Calculated properties

Formula; Symmetry; System; Theory; Remark; Nb's donor level below the conduction-band bottom [eV]; Defect's deepest level, from the nearer band edge [eV]
orthorhombic ZrTaN3; Pnma, no. 62; Nb-on-Zr substitution (Nb_Zr); a hydrogen-like model (on r²SCAN's band mass); a hydrogen-like estimate; 0.03; 0.03